Simulation summary

Al2 Mg6 Pd1 (P-62m), compare: mixture by RPBE → RPBE equilibrium volume 20.44 Å^3/atom, energy of formation E_f at the RPBE level -0.186 eV/atom
NaNbSi2O7·3H2O (P1) by HSE06 → computed minimum direct band gap 5.38 eV
Mg2AgIn (Fm-3m) by r2SCAN → cell volume per atom 20.2 Å^3/atom
S1 Sn1 Th1 (I4/mmm) by r2SCAN → cell volume per atom 24.9 Å^3/atom
CuGaF6 (R-3) by r2SCAN → computed minimum direct band gap 2.05 eV
Ca2 Cd1 F2 Mn1 Sb2 (P-4m2) by r²SCAN, averaged at 300 K → average hole effective mass 0.36 mₑ
Ru2 Si2 Y1 (I4/mmm) by PET-OMat, quasi-harmonic to first order, on a structure that the potential relaxed and DFT didn't → axial thermal expansivity (1/c)(dc/dT) at room temperature from an ML potential 11.2 ppm/°C
Cl6 Mg1 Zn2 (I212121) by rev-vdW-DF2 → E_form -1.50 eV/atom
Cs3 F1 H2 (P4/mmm) by the Bethe-Salpeter equation (on r²SCAN's bands) → BSE binding energy of the lowest singlet exciton 0.506 eV, splitting between the lowest singlet and the lowest bright exciton 0.000 meV, E(S1) − E(T1) 412.0 meV
Nb1 O5 P1 (P1), no spin by r2SCAN → E_form -2.65 eV/atom
Ac1 C4 La1 (C2/m) by r2SCAN → net magnetic moment μ 0.00 Bohr magnetons per atom
Al1 Na1 S4 Si1 (I-4) by r2SCAN (remark: without LO-TO splitting) → highest-frequency Γ mode without LO–TO splitting 586 cm-1
Hg3TeF6 (R-3) by rev-vdW-DF2 → net magnetic moment μ 0.00 Bohr magnetons per atom
C3 Lu4 (I-43d), temperature: 600, bands: hse06, carriers: electrons, doping: 19 by strained cells' stresses (r²SCAN) → longitudinal elastic constant cl (input to AMSET) 157 GPa
I2 Pd2 Se1 (I-4m2) by HSE06 → computed minimum direct band gap 1.48 eV
NaBeAs (P63/mmc) by HSE06 → computed band gap 2.00 eV